Computed values

compound & space group & system & method & remark & result \\
\hline
Mn$_2$Ge & P$\bar{6}$2m & - & PBEsol & - & a-axis resistivity at room temperature 54 μΩ-cm; resistivity ρ$_c$ at room temperature 24 μΩ-cm \\
Pr$_3$OsO$_7$ & Cmcm & - & r2SCAN & 4f levels left out & energy above hull (E$_{hull}$) 0.0 meV/atom; density ρ 7.63 g/cm3; total magnetization excluding 4f moments 0.00 μB per formula unit; E$_{form}$ (SOC) -2.878 eV per atom \\
delafossite LuAgO2 & R-3m & - & r2SCAN & - & energy above hull (E$_{hull}$) 0.0 meV/atom; E$_{coh}$ per atom 5.69 eV per atom; density ρ 8.38 g/cm3 \\
Ag$_2$MnGeTe$_4$ & I$\bar{4}$2m & 300 K & r²SCAN+rVV10 & - & lattice thermal conductivity κ$_L$ in the a direction 1.1 W/m-K; lattice thermal conductivity along the b axis 1.1 W/m-K; κ$_{lat}$ (c axis) 0.77 W/m-K \\
Na$_3$VOS$_3$ & Cmc2$_1$ & 300 K & r2SCAN & - & phonon frequency below which 50% of the heat is carried 38 cm⁻¹; phonon frequency below which 90% of the heat is carried 153 cm⁻¹ \\
MgAl2Se4 & I-4 & holes & HSE06 + spin-orbit coupling & - & S (600 K, doping 1e+18 cm⁻³) 749 μV K⁻¹; S (600 K, doping 1e+19 cm⁻³) 551 μV K⁻¹; S (600 K, doping 1e+20 cm⁻³) 355 μV K⁻¹; S (600 K, doping 1e+21 cm⁻³) 173 μV K⁻¹ \\
Cd$_5$OS$_4$ & I$\bar{4}$m2 & conduction-band electrons & HSE06 + spin-orbit coupling & - & maximum power factor divided by relaxation time at room temperature 1.6 ×10¹⁰ W/(m K² s); maximum power factor divided by relaxation time at 600 K 4.4 ×10¹⁰ W/(m K² s); maximum power factor divided by relaxation time at 900 K 7.7 ×10¹⁰ W/(m K² s) \\
orthorhombic Eu$_2$TiO$_5$ & - & 300 K & r2SCAN & - & lattice thermal conductivity κ$_L$ of an individual 100 nm crystallite along the a axis 2.7 W/m-K; intragranular κ$_{lat}$ along the b axis (grain size 100 nm) 5.8 W/m-K; intragrain lattice thermal conductivity along c for a grain size of 100 nm 2.2 W/m-K \\